{"formula": "orthorhombic Ca₂NiZn₇", "sg": "C222, no. 21", "xc": "r2SCAN meta-GGA", "a-axis length [Å]": 5.734, "cell parameter along the b axis [Å]": 5.770, "c [Å]": 10.78}
{"formula": "orthorhombic LaPd₂Au (0 0 1)", "sg": "Pmma, no. 51", "case": "slab thickness = 20.5 Å", "xc": "DFT (PBEsol)", "vacuum work function [eV]": 3.89}
{"formula": "rhombohedral SiGe", "sg": "R3, no. 146", "xc": "HSE06 hybrid DFT", "computed electronic gap between occupied and empty levels [eV]": 0.000}
{"formula": "cubic Y₆Ga₂O", "sg": "Fm3̄m, no. 225", "xc": "r2SCAN meta-GGA", "ΔHf [eV per atom]": -0.95}